Computed values

Task: estimate the finite-field PBEsol result for those unreacted O-H bonds that were held in place (4 per cell) around the step O-H* + AlMe3 → O-AlMe2* + CH4 on (-111) facet of monoclinic HfO2 hydroxylated to 2.3 terminal and 2.3 bridging OH sites per nm² (lateral cell size 1.3 nm²) (remark: not checked against measurements; the product may have lower forms; each bond is taken as a local mode).
Answer: total IR int. of their str. modes (after step, out-of-plane E-field) 82 km/mol

Q: What does finite-field PBEsol give for those unreacted O-H bonds that were held in place (2 per cell) around the step Al-O-H* + HfCl4 → Al-O-HfCl3* + HCl (earlier: AlMe3 monomer binds at O-H and loses Me as CH4, then H2O replaces the grafted group's Me with OH, releasing CH4 (twice)) on (101)-oriented alpha-cristobalite SiO2 with 4.9 Q3 Si-OH surface sites per nm² (lateral cell size 1.6 nm²) (remark: not checked against measurements; the product may have lower forms; each bond is taken as a local mode)?
A: The total IR int. of their str. modes (after step, out-of-plane E-field) is 327 km/mol.

Q: What does finite-field PBEsol give for those unreacted N-H bonds that were held in place (23 per cell) around the step N-H* + SiCl4 → N-SiCl3* + HCl on (0001) surface of β-Si3N4 bearing 6.0 NH2 and 6.0 NH per square nanometer (lateral cell size 1.5 nm²) (remark: not checked against measurements; each bond is taken as a local mode)?
A: The total IR int. of their str. modes (before step, out-of-plane E-field) is 214 km/mol.

Task: estimate the finite-field PBEsol result for those unreacted O-H bonds that were held in place (1 per cell) around the step O-H* + HfCl4 → O-HfCl3* + HCl on Si(111), with one OH on each top Si atom (1.2 nm² cell) (remark: not checked against measurements; an idealized termination; each bond is taken as a local mode).
Answer: total IR int. of their str. modes (before step, out-of-plane E-field) 13 km/mol